Computed values

| formula | space group | case | functional | result | experiment |
|---|---|---|---|---|---|
| Al3PAsSb | Cm | +2.25% shear strain between [010] and [001] | PBEsol | calculated smallest direct gap 0.692 eV | - |
| ZnTe | P6₄22, #181 | ε_[11̄00] = -0.8%, uniaxial | GW (G0W0@r2SCAN) | calculated smallest direct gap 1.475 eV | unstrained ZnTe (cubic, F-43m): band gap = 2.26 eV (300 K) |
| RbPSe3 | Immm | - | HSE06 | calculated smallest direct gap 1.588 eV | - |
| BaTiN₂ | P4/nmm, #129 | - | SCAN | calculated smallest direct gap 1.231 eV | - |
| Cd₅HgS₆ | P31m, #157 | - | HSE06 | calculated smallest direct gap 1.897 eV | - |
| Ca₂VN₃ | C2/c, #15 | - | HSE06 | calculated smallest direct gap 1.791 eV | - |
| BaZnTe2O7 | Ama2 | -3% biaxial strain in the (001) plane, other dimensions held | HSE06 | calculated smallest direct gap 3.886 eV; energy relative to the unstrained cell 18.63 meV/atom; mean in-plane stress, positive in tension -7.433 GPa | - |
| CaSnO2S | P4mm | - | HSE06 | calculated smallest direct gap 1.915 eV | - |
| SrLaNS | R3m, #160 | - | HSE06 | calculated smallest direct gap 2.635 eV | - |
| ZrGeO4 | Cmmm | -2.25% uniaxial strain along [100], other dimensions held | HSE06 | calculated smallest direct gap 3.253 eV | - |
| ordered Ge₀.₂Si₀.₈ | Imm2, #44 | - | HSE06 | calculated smallest direct gap 1.357 eV | - |
| ordered In₀.₅Ga₀.₅S | Cm, #8 | - | r2SCAN+rVV10 | calculated smallest direct gap 2.277 eV | - |